Within r²SCAN, Ba<sub>5</sub>Ga<sub>2</sub>Sb [I4/mcm] is found to have an average Bader charge of Ba of 1.03 e, an average Bader charge of Ga of -1.53 e and an average Bader charge of Sb of -2.01 e.

Within r²SCAN, LaSc<sub>2</sub>Pt<sub>4</sub>Al [R-3m] is found to have an average Bader charge of La of 1.61 e, an average Bader charge of Sc of 1.64 e, an average Bader charge of Pt of -1.72 e and an average Bader charge of Al of 1.99 e.

ZrVSn [P4/nmm] was studied in r²SCAN, where its average Bader charge of Zr equals 1.23 e, its average Bader charge of V equals 0.48 e and its average Bader charge of Sn equals -1.71 e.

La<sub>5</sub>Ge<sub>2</sub>Sb<sub>2</sub> [Cmce] was studied in r2SCAN+rVV10, where its average Bader charge of La equals 1.38 e, its average Bader charge of Ge equals -1.77 e and its average Bader charge of Sb equals -1.68 e.

Within r²SCAN, La<sub>3</sub>Ni<sub>3</sub>Bi<sub>4</sub> [I-43d] is found to have an average Bader charge of La of 1.44 e, an average Bader charge of Ni of -0.55 e and an average Bader charge of Bi of -0.67 e.

Within r²SCAN, SrReH<sub>9</sub> [P6<sub>3</sub>/mmc] is found to have an average Bader charge of Sr of 1.64 e, an average Bader charge of Re of 1.26 e and an average Bader charge of H of -0.32 e.

CrRh8Pt2 [C2/m] was studied in r²SCAN, where its average Bader charge of Cr equals 1.04 e, its average Bader charge of Rh equals -0.06 e and its average Bader charge of Pt equals -0.29 e.

HfPdAl<sub>2</sub> [P4/mmm] was studied in r²SCAN, where its average Bader charge of Hf equals 0.63 e, its average Bader charge of Pd equals -1.98 e and its average Bader charge of Al equals 0.68 e.